Simulation summary

compound  space group  theory  result
MgZr3Mn2  P4/mmm  r2SCAN meta-GGA  resistivity × MFP, worst axis 19.1 ×10⁻¹⁶ Ω m²; transport spin polarization 28 %
Cu₅MnZn₆  Immm, orthorhombic  r2SCAN meta-GGA  C44 88.4 GPa; C55 53.5 GPa; C66 89.2 GPa
Ca₁₀FGe₆  I4̄2m, tetragonal  r2SCAN meta-GGA  main component Vzz of the EFG tensor at F 0.86 ×10²¹ V/m²; asymmetry parameter η of the F EFG tensor 0.00
Pd5Cu6Au  Cmmm  r2SCAN meta-GGA  average partial charge on palladium by Bader partitioning -0.25 e; average partial charge on copper by Bader partitioning 0.27 e; average partial charge on gold by Bader partitioning -0.38 e